Computed values

[GGA-PBEsol] PtPdGeSi (Pmc21): cell parameter a = 3.589 Å, unit-cell edge length b = 6.090 Å, length of lattice vector c = 5.624 Å, density = 10.87 g/cm^3, mean nearest-neighbor separation = 2.456 Å, min. internuclear distance = 2.430 Å
[GGA-PBE] orthorhombic ordered Mg₀.₅Cd₀.₅SnSe₂ (No. 65), Cl at the Se position (next to 1 Cd, 1 Mg and 4 Sn), with 12.5% chlorine: cell parameter a = 8.311 Å, unit-cell edge length b = 11.92 Å, length of lattice vector c = 4.153 Å, average nearest-neighbor distance at the 6-coordinate dopant site = 3.035 Å, relative change in volume per atom = 2.122 %
[LDA] rhombohedral ordered LaGa₀.₅Al₀.₅O₃ (No. 148): cell parameter a = 5.392 Å, length of lattice vector c = 13.06 Å, density = 7.129 g/cm^3, mean nearest-neighbor separation = 1.999 Å, min. internuclear distance = 1.884 Å
[GGA-PBEsol] orthorhombic LiSr₂Ge₃ (No. 58): cell parameter a = 11.01 Å, unit-cell edge length b = 11.73 Å, length of lattice vector c = 4.562 Å, density = 4.508 g/cm^3, mean nearest-neighbor separation = 2.770 Å, min. internuclear distance = 2.467 Å
[r²SCAN] tetragonal CoNiSi₄ (No. 123), Pt at the Ni position, sublattice concentration 1/4: cell parameter a = 3.796 Å, length of lattice vector c = 5.414 Å, average nearest-neighbor distance at the 8-coordinate dopant site = 2.439 Å, relative change in volume per atom = 2.931 %
[GGA-PBEsol] rhombohedral ordered Mg₀.₅Zn₀.₅O (No. 160), Ni at the Zn position (site 1 of 2), sublattice concentration 1/8: cell parameter a = 3.232 Å, length of lattice vector c = 31.41 Å, average nearest-neighbor distance at the 4-coordinate dopant site = 1.953 Å, relative change in volume per atom = -0.256 %
[GGA-PBEsol] Hg2Mg3S2Te3 (Cm): cell parameter a = 7.554 Å, unit-cell edge length b = 4.374 Å, length of lattice vector c = 18.18 Å, density = 5.142 g/cm^3, mean nearest-neighbor separation = 2.648 Å, average distance between Mg and its 4 nearest neighbours = 2.710 Å
[r²SCAN] rhombohedral Bi₅Sb₃ (No. 160), Pb at the Sb position, sublattice concentration 1/12: cell parameter a = 8.899 Å, length of lattice vector c = 12.32 Å, average nearest-neighbor distance at the 3-coordinate dopant site = 3.090 Å, relative change in volume per atom = 0.545 %
[GGA-PBE] rhombohedral PbSiC₂ (No. 160), at a (0001) biaxial strain of -1%, indices referred to the ordered structure's axes: cell parameter a = 3.384 Å, length of lattice vector c = 17.07 Å
[PBE+D3(BJ)] WMo3S8 (P-6m2), Br substituting for S (site 1 of 4), 12.5% Br: cell parameter a = 3.156 Å, length of lattice vector c = 24.74 Å, average nearest-neighbor distance at the 3-coordinate dopant site = 2.681 Å, relative change in volume per atom = 2.819 %
[LDA] monoclinic TiTaSi₄ (No. 11): cell parameter a = 6.992 Å, unit-cell edge length b = 3.557 Å, length of lattice vector c = 7.019 Å, density = 6.704 g/cm^3, mean nearest-neighbor separation = 2.485 Å, conventional unit cell angle β = 104.5 deg
[GGA-PBE] monoclinic ordered In₀.₇₅Al₀.₂₅As (No. 8): cell parameter a = 7.436 Å, unit-cell edge length b = 4.294 Å, length of lattice vector c = 14.27 Å, density = 4.967 g/cm^3, mean nearest-neighbor separation = 2.600 Å, average distance between Al and its 4 nearest neighbours = 2.555 Å